Simulation summary

[r2SCAN meta-GGA] lithium barium orthosilicate (Li2BaSiO4) (I-42m): heat of formation = -2.8 eV per atom
[r2SCAN meta-GGA] delta-AuSn (P63/mmc), +2.4% biaxial strain in the (0001) plane, other dimensions held (remark: doubtful): E_strained − E_unstrained = 14.76 meV/atom
[DFT-LDA] SrCaZn2Si2 (P-3m1): volume per atom = 21 Å³ per atom
[DFT-LDA] titanite-type CaGe2O5 (C2/c), uniaxially strained by -2% along [010]: calculated minimum vertical band gap = 3.194 eV
[HSE06 hybrid DFT] MnFeSi8 (Cmmm) (remark: doubtful): volume per atom = 14 Å³ per atom
[DFT-LDA] AlInPBi (Pmm2): heat of formation = -0.1 eV per atom
[PBEsol+D3] thiophosphoryl fluoride (PSF3) (Pmn21), at 1.5 GPa: volume per atom = 15 Å³ per atom
[r2SCAN meta-GGA] YGaF6 (Fm-3m), (001)-plane biaxial strain: -1% (remark: without LO-TO splitting): highest optical phonon frequency at Γ = 675 cm-1